Computed values

crystal & space group & case & observed & functional & result \\
\hline
tetragonal VYAs₂ & P4/mmm & +3% biaxial strain in the (001) plane, other dimensions held & - & MACE-MPA-0 (machine-learned potential) & strain energy 20.74 meV atom⁻¹; average in-plane stress (σ_xx + σ_yy)/2 (tensile > 0) 4.861 GPa \\
cubic CaSiO₃ perovskite & Pm3̄m & - & - & PBE0@PBE & theoretical electronic band gap 6.14 eV \\
cubic CaTlCl₃ & Pm3̄m & on the lattice of CsCaCl3 & - & DFT-LDA & Poisson's ratio (Voigt–Reuss–Hill average) 0.313; polycrystalline P-wave velocity 3.358 km/s; transverse sound velocity v_t of the polycrystalline aggregate 1.753 km/s; Debye temperature (elastic) 190.2 K \\
AlSb & - & - & hole mass = 0.4 m_e & revPBE+D3(BJ) & directionally averaged hole effective mass (harmonic mean) 0.173 m_e \\
L12 Al₃Sc & - & - & - & DFT-LDA & electronic DOS in a window of about ±0.2 eV centered on the Fermi energy 0.303 states/eV per atom \\
Sn2PNCl2 & - & sheet & - & HSE06@PBE & theoretical electronic band gap 1.48 eV \\
tetragonal ZrGeO₄ & P4̄m2 & - & - & DFT-LDA & effective mass of electrons 0.27 m_e \\
hexagonal HgAg₂ & P6/mmm & - & - & PET-OMAD-S (machine-learned potential) & ΔH_f 0.08 eV atom⁻¹ \\
hexagonal MnRb₆O₄ & P6₃mc & - & - & PBE+U & maximum atom-resolved spin moment 4.510 Bohr magnetons \\
tetragonal TiZrCa₂O₆ & P4/mmm & - & - & HSE & theoretical direct gap E_g,dir 4.051 eV \\
rhombohedral GaInSc₂O₆ & R3 & +2.4% uniaxial strain along [11-20], other dimensions held & - & DFT-LDA & theoretical direct gap E_g,dir 3.086 eV \\
monoclinic Si₃CO₈ & C2 & -0.75% biaxial strain in the (001) plane & - & GGA-PBEsol & lattice constant a 6.519 Å; length of lattice vector b 6.511 Å; unit cell dimension c 6.529 Å; density 2.688 g/cm^3; ⟨d_NN⟩ 1.521 Å; shortest center-to-vertex distance in the O coordination polyhedron 1.384 Å \\
rhombohedral ScYO₃ & R3̄c & - & ScYO3 (amorphous): band gap = 6.0 eV (film) & HSE & theoretical electronic band gap 5.39 eV \\
WMoO6 & P4mm & +1.5% biaxial strain in the (001) plane & - & PET-MAD-S 1.6 (machine-learned potential) & wavenumber of the lowest-lying optical phonon at the Brillouin zone centre (negative if imaginary) -250.4 1/cm \\
tetragonal TiNbPb₂O₆ & P4/mmm & - & - & HSEsol & total magnetic moment per atom 0.06 μB/atom \\
monoclinic V₂TiTaO₈ & Cm & - & - & PBEsol0 & total magnetic moment per atom 0.25 μB/atom \\
MnFeCo3Ni3 & R-3m & -0.8% biaxial strain in the (0001) plane & - & GGA-PBEsol & lattice constant a 4.882 Å; unit cell dimension c 12.17 Å; density 9.197 g/cm^3; ⟨d_NN⟩ 2.441 Å; shortest center-to-vertex distance in the Fe coordination polyhedron 2.441 Å; maximum first-shell bond length around iron 2.469 Å \\
WAsBr & - & isolated sheet, -1% biaxial strain in its plane & - & DFT-LDA & electron work function 4.69 eV \\
rhombohedral CaSrF₄ & R3̄m & -1.5% biaxial strain in the (0001) plane & - & GW (G0W0@PBE) & theoretical direct gap E_g,dir 10.57 eV \\
orthorhombic HfTaTi₂Si₄ & Pmmm & - & - & GGA-PBE & volume 15.8 A^3/atom \\
PdCuNiSn & F-43m & at 5 GPa & - & GGA-PBEsol & volume 13.8 A^3/atom \\
monoclinic Al₂LuScO₆ & P2₁/c & at 6 GPa & - & r²SCAN & maximum first-shell bond length around aluminum 1.861 Å; volume strain ε_V -3.802 % \\
monoclinic BiY₄AsO₄ & C2/m & -4.5% uniaxial strain along [010], other dimensions held & - & vdW-DF & electronic DOS in a window of about ±0.2 eV centered on the Fermi energy 0.137 states/eV per atom; strain energy 17.98 meV atom⁻¹; tension-positive uniaxial stress -6.414 GPa \\
monoclinic WSnTiSe₆ & Cm & - & - & DFT-LDA & electronic DOS in a window of about ±0.2 eV centered on the Fermi energy 0.424 states/eV per atom \\